Cu2SiO3(SeO3) (space group P-1) by HSE06+D3 => V/N 13.0 Å^3/atom
Mg3NiAlMo6N12 (space group P312) by DFT-r2SCAN => B0 262 GPa
Ti-V-Ni compound Ti5VNi4 (space group P4/m), (130) surface plane by DFT-r2SCAN => work function Φ 4.10 eV
In2B3 (indium boride) (space group C2/m) by DFT-r2SCAN => V/N 15.8 Å^3/atom
Ni3Fe5AlCr3O15N (space group Cm) by r2SCANh => r²SCANh bandgap Eg 1.50 eV, offset of the lowest direct bandgap above the fundamental bandgap with the r2SCANh hybrid functional 0.13 eV
FeV(BO3)2 (space group R-3) by r2SCAN+U => modulus of rigidity (G) 101 GPa, Young's modulus 259 GPa
Na2AlO(BO3) (space group P2_1/c) by DFT-r2SCAN => V/N 12.5 Å^3/atom
Rh5(BF4)F14 (space group P-1) by DFT-r2SCAN => V/N 11.7 Å^3/atom